Q: What does DFT (PBEsol) give for the (11-20) surface of PtAu (P-6m2) (9.7 Å film)?
A: The work function is 5.26 eV.

Task: estimate the DFT (r2SCAN) result for D022 VAl3(100) (I4/mmm) (d_slab = 9.4 Å).
Answer: work function 4.41 eV

Task: estimate the DFT-LDA result for a (10-10) film of PdTe2 (around 10 angstroms thick, outermost tellurium swapped out for selenium).
Answer: work function 5.48 eV

Task: estimate the optB88-vdW result for the (11-20) surface of TaSiC2 (R3m) (9.6 Å film).
Answer: work function 4.30 eV